Calculated properties

gas-phase dissociative ionization e⁻ + ZnMe2(py) → ZnMe2 + pyridine⁺ + 2 e⁻, py: pyridine; PBE0-D3(BJ)//ωB97X-D3(BJ) (remark: not checked against measurements); thermochemical threshold energy at 0 K: 9.32 eV
Br-loss channel forming BBrI⁻ in DEA to gaseous BBr2I; CCSD(T)//ωB97X-D3(BJ) (remark: not checked against measurements); thermochemical threshold energy at 0 K: 2.29 eV
gas-phase reaction e + NBr3 → NBr2 + Br⁺ + 2e; r2SCAN-D4//ωB97X-D3(BJ) (remark: not checked against measurements); thermochemical threshold energy at 0 K: 12.84 eV
electron-induced heterolytic cleavage of gas-phase ZrI into the Zr cation and the I anion; B2GP-PLYP-D3(BJ)//ωB97X-D3(BJ) (remark: not checked against measurements; a ground state's spin is unsure; an atom's spin-orbit lowering may be too small); thermochemical threshold energy at 0 K: 6.93 eV
the gas-phase dissociative electron attachment e⁻ + SiCl2Br2 → SiCl2Br⁻ + Br; ωB97M-V//ωB97X-D3(BJ) (remark: not checked against measurements); thermochemical threshold energy at 0 K: 0.76 eV
gas-phase dissociative electron attachment e⁻ + GeEt3 → GeEt2 + C2H5⁻; CCSD(T)//ωB97X-D3(BJ) (remark: not checked against measurements); thermochemical threshold energy at 0 K: 2.19 eV
gas-phase dissociative ionization e⁻ + HfCl2(OtBu) → HfCl2⁺ + OtBu + 2 e⁻; r2SCAN-D4//ωB97X-D3(BJ) (remark: not checked against measurements); thermochemical threshold energy at 0 K: 12.82 eV
the gas-phase ion-pair formation e⁻ + AlH2(vinyl) → AlH(vinyl)⁺ + H⁻ + e⁻; ωB97M-V//ωB97X-D3(BJ) (remark: not checked against measurements); thermochemical threshold energy at 0 K: 9.43 eV